Crystal, Method, Remark, d(Si–H) at the transition state for the bond being cleaved [angstrom], Magnitude of the TS imaginary frequency with the slab atoms held fixed [cm-1], Transition-state net Bader charge of the adsorbate [e], ZPVE correction to the forward barrier height [eV]
elementary step cyclo[C(CF₃)CHC(CF₃)OSiHO]* → cyclo[C(CF₃)CHC(CF₃)OSiO]* + H* on the Ir(211) surface, rev-vdW-DF2, the saddle is mainly another motion than the bond's breaking, 1.51, 139, 0.11, -0.05
SiHF₂* decomposition to SiF₂* + H* on the Si termination of C49-TiSi₂(021) in the a < c < b cell setting, rev-vdW-DF2, "the barrier may be too low, as DFT didn't follow the whole path", 2.18, 227, -0.71, -0.09